Computed values

Within DFT-r2SCAN, ZnHfRuO6 [P42nm] is found to have a mass density of 7.16 g cm⁻³, an energy relative to competing phases of 113 meV per atom, a cohesive energy per atom of 5.40 eV per atom and a DOS(EF) of 0.26 per eV per atom.

Within DFT-r2SCAN, orthorhombic Mg2 Nb3 W5 [Cmcm] is found to have a heat of formation of -0.02 eV per atom.

triclinic As2 S2 Te1 [P-1] was studied in r2SCAN+rVV10, where its mass density equals 4.26 g cm⁻³, its energy relative to competing phases equals 48 meV per atom and its cohesive energy per atom equals 3.04 eV per atom.

triclinic Bi1 Ni1 O6 Y2 [P1] was studied in r2SCAN+U+rVV10, where its mass density equals 6.60 g cm⁻³ and its energy relative to competing phases equals 65 meV per atom.

Within r2SCAN+U, Ni3VO5 [P-1] is found to have a site magnetic moment (max.) of 1.69 μB, a volume magnetization μ0M of 0.39 T and a magnetic energy difference ΔE = E_other − EFM (lowest-energy other order) of -45 meV per magnetic atom.

Li2Zr2TaN5 [C2] was studied in DFT-r2SCAN, where its magnetic moment equals 0.00 μB/atom.

Within DFT-r2SCAN, cubic Ba3 O12 Re2 Sr1 Zr2 [Pn-3m] is found to have a K0 of 179 GPa.

Within DFT-r2SCAN, monoclinic Ge1 Sc2 Sn1 [C2/m] is found to have a cell volume per atom of 22.2 Å³ per atom.

orthorhombic B1 Be1 Ni1 [Pnma] was studied in DFT-r2SCAN, where its magnetic moment equals 0.00 μB/atom.

CaMg3Nb5 [Pmma] was studied in DFT-r2SCAN, where its cell volume per atom equals 21.5 Å³ per atom.

Within DFT-r2SCAN, triclinic Cu3 O6 V1 [P-1] is found to have a site magnetic moment (max.) of 0.85 μB and a volume magnetization μ0M of 0.00 T.

monoclinic Al1 In1 N4 Zn3 [Pc] was studied in DFT-r2SCAN, where its heat of formation equals -0.37 eV per atom.

orthorhombic Al2 B2 Mn1 Mo2 [Cmmm] was studied in DFT-r2SCAN, where its K0 equals 190 GPa.

monoclinic Ga2 O3 Ta1 [Pm] was studied in DFT-r2SCAN, where its magnetic moment equals 0.00 μB/atom.

Within r2SCAN+rVV10, Sr3Bi2O [Cmcm] is found to have a magnetic moment of 0.00 μB/atom.

L10 FePt [P4/mmm] (double counting: fixed, bands: pbesol, kelvin: 600) was studied in PBEsol+DMFT at 600 K with a fixed double counting, paramagnetic, where its DMFT gap in the paramagnetic phase equals 0.0 eV, its maximum persistent local moment μ_loc (one Cartesian component, paramagnetic DMFT) equals 2.66 μB and its maximum instantaneous local moment along a single axis (DMFT) equals 2.87 μB.